DFT results

Task: estimate the PBEsol result for VSnS4 in Cmmm.
Answer: unit cell dimension a 8.041 Å, length of lattice vector b 8.058 Å, lattice parameter c 3.734 Å, density ρ 4.090 g/cm3 and mean nearest-neighbour distance 2.373 Å

Q: What does LDA give for gamma-Si3N4?
A: The electron effective mass m* is 0.39 mₑ.
In the lab, Si3N4 (amorphous) shows an electron mass of 0.5 m_e (film, approximate value).

Q: What does r2SCAN give for orthorhombic ordered Sn0.5Si0.5O2 in No. 65?
A: The density ρ is 5.903 g/cm3, the mean nearest-neighbour distance is 1.834 Å, the unit cell dimension a is 6.254 Å, the length of lattice vector b is 6.427 Å, the lattice parameter c is 2.950 Å and the ⟨dNN⟩ (Si site, 6-fold coordination) is 1.827 Å.

Task: estimate the PBE result for cubic BaFCl in No. 216 (4 GPa).
Answer: wavenumber of the lowest-lying optical phonon at the Brillouin zone centre (negative if imaginary) 122.4 1/cm

Q: What does PBE give for orthorhombic ordered SrHf0.5Ti0.5O3 in No. 38 ((100) in-plane biaxial strain of -3%)?
A: The cell volume per atom is 12.9 Å^3/atom.

Task: estimate the PBE result for orthorhombic TaTiSi4 in No. 38.
Answer: electronic density of states near the Fermi level (within about 0.2 eV) 0.428 states/eV per atom

Q: What does PBEsol give for VCo2Al in Fm-3m (remark: without LO-TO splitting)?
A: The highest Γ-point phonon frequency is 363 1/cm.

Q: What does r2SCAN+D3(BJ) give for trigonal CuI in No. 156 ((0001) in-plane biaxial strain of -1%)?
A: The electron effective mass m* is 0.24 mₑ.
In experiments on unstrained CuI (γ, zincblende, F-43m), the electron mass is 0.3 m_e.

Task: estimate the r2SCAN result for a 2D form of SnO (under an in-plane biaxial strain of -1.2%).
Answer: E_vac − E_VBM 5.85 eV

Q: What does PET-MAD-S 1.6 (machine-learned potential) give for tetragonal ordered Hg0.5Zn0.5 in No. 123?
A: The formation energy is 0.16 eV/atom.

Q: What does MACE-MPA-0 (machine-learned potential) give for In2CTe in R3m (+1% biaxial strain in the (0001) plane) (remark: without LO-TO splitting)?
A: The highest Γ-point phonon frequency is 453 1/cm.

Q: What does PBEsol give for fcc Au?
A: The unit cell dimension a is 4.103 Å, the density ρ is 18.93 g/cm3 and the mean nearest-neighbour distance is 2.902 Å.
Measurements on Au (Fm-3m) find a = 4.079 Å (fcc, 298 K, X-ray diffraction) and a density of 19.3 g/cm³ (pure).

Q: What does PBEsol give for monoclinic SnPdCuAg in No. 6?
A: The unit cell dimension a is 4.999 Å, the length of lattice vector b is 4.486 Å, the lattice parameter c is 5.670 Å, the density ρ is 10.36 g/cm3, the mean nearest-neighbour distance is 2.728 Å and the conventional unit-cell parameter β is 90.26 degrees.

Task: estimate the PBE result for trigonal TiCuPSb in No. 156 (2 GPa).
Answer: electronic density of states near the Fermi level (within about 0.2 eV) 0.398 states/eV per atom and Fermi-surface average of vF 5.557 10⁵ m/s

Task: estimate the WC result for monoclinic Al3ScO6 in No. 8 ((100) in-plane biaxial strain of +1.2%) (remark: doubtful).
Answer: electron effective mass m* 0.97 mₑ

Task: estimate the PBEsol result for rhombohedral Ti2Si3C5 in No. 160 (+1.6% axial strain along [1-100] at fixed cross-section) (remark: doubtful).
Answer: hole eff. mass (directional harmonic avg.) 1.413 mₑ